Calculated properties

Within HSEsol, a 2D slab of BiSbSTe2 (remark: doubtful) is found to have an E_vac − E_CBM of 5.1 eV. A 2D slab of ordered In0.5Ga0.5S was studied in optB88-vdW (remark: doubtful), where its E_vac − E_CBM equals 4.7 eV. Within PBEsol, a 2D slab of PtS2 is found to have an E_vac − E_CBM of 4.6 eV. A sheet of ZrO2 was studied in optB88-vdW, where its E_vac − E_CBM equals 3.7 eV. Within PBE0@PBE, a sheet of Hf3S4Se2 (+1% uniaxial strain in its plane, at right angles to a shortest lattice vector, other dimensions held) is found to have an E_vac − E_CBM of 4.3 eV. Within PBE, a sheet of BiSbS3 (remark: doubtful) is found to have an E_vac − E_CBM of 5.3 eV. Within LDA, a sheet of WMoS4 is found to have an E_vac − E_CBM of 4.4 eV. Within PBE, a sheet of MnI2 (remark: not the ground state) is found to have an E_vac − E_CBM of 4.3 eV. A sheet of InOCl (-1.2% biaxial strain in its plane) was studied in PBE+D3(BJ), where its E_vac − E_CBM equals 5.0 eV. Within rSCAN, a 2D slab of CaH2O2 is found to have an E_vac − E_CBM of 0.8 eV. A 2D slab of PbSb2Te4 was studied in RPBE, where its E_vac − E_CBM equals 4.1 eV. A 2D slab of SbSBr was studied in HSEsol, where its E_vac − E_CBM equals 5.3 eV. Within HSE06@PBE, a 2D slab of WSSe (ε_biax = +2.4% in plane) (remark: doubtful) is found to have an E_vac − E_CBM of 4.0 eV. Within rev-vdW-DF2, a 2D slab of WSeTe (+2.25% uniaxial strain along the shortest lattice vector) (remark: doubtful) is found to have an E_vac − E_CBM of 4.2 eV. Within HSE06, a 2D slab of BiSb3S6 is found to have an E_vac − E_CBM of 4.9 eV. Within TPSS, a 2D slab of PbI2 (ε_biax = +1% in plane) is found to have an E_vac − E_CBM of 3.9 eV. A 2D slab of SnPt2SSe5 (ΔL/L0 = +1% along the in-plane direction orthogonal to a shortest lattice vector, other dimensions clamped) was studied in PBE (remark: doubtful: the k-points may have missed a band edge, or a crossing of bands), where its E_vac − E_CBM equals 4.6 eV. Within HSE03, a 2D slab of MoS3 is found to have an E_vac − E_CBM of 5.3 eV. A 2D slab of MoS2 was studied in SCAN, where its E_vac − E_CBM equals 4.4 eV. A sheet of GeBiSbTe4 (+4.8% biaxial strain in its plane) was studied in r2SCAN+rVV10 (remark: doubtful), where its E_vac − E_CBM equals 5.7 eV. A 2D slab of PbTe was studied in PBEsol, where its E_vac − E_CBM equals 4.3 eV. A 2D slab of BiAsSe2Te (ε_biax = -2% in plane) was studied in PBE (remark: doubtful), where its E_vac − E_CBM equals 4.7 eV. A 2D slab of InGa5Te6 was studied in PBE0@PBE, where its E_vac − E_CBM equals 3.0 eV. Within HSE06+D3(BJ), a 2D slab of LiCuBr2 (uniaxial ΔL/L0 = -1% along the in-plane direction orthogonal to a shortest lattice vector) (remark: doubtful: the reference from which the result counts may be unsound) is found to have an E_vac − E_CBM of 2.7 eV. A 2D slab of SbRhS4 was studied in PBEsol, where its E_vac − E_CBM equals 5.5 eV. Within PBEsol, a 2D slab of Sb2S3 is found to have an E_vac − E_CBM of 4.3 eV. Within SCAN, a sheet of As2Sb2S3Te3 is found to have an E_vac − E_CBM of 4.6 eV. A 2D slab of ordered W0.5Mo0.5Se2 (ε_biax = +1.6% in plane) was studied in r2SCAN, where its E_vac − E_CBM equals 4.1 eV. A sheet of HfS2 was studied in PBEsol, where its E_vac − E_CBM equals 5.2 eV. Within HSE06@PBE, a 2D slab of ZrPtS2Se2 (ε_biax = +0.8% in plane) (remark: doubtful) is found to have an E_vac − E_CBM of 5.0 eV. Within HSE06, a sheet of GeBi2STe3 (+4.5% uniaxial strain in its plane, at right angles to a shortest lattice vector, other dimensions held) (remark: doubtful: the step to a band edge, which was taken from another method's bands, may not hold here) is found to have an E_vac − E_CBM of 5.4 eV. A sheet of Hf2S3Se was studied in r2SCAN, where its E_vac − E_CBM equals 5.0 eV.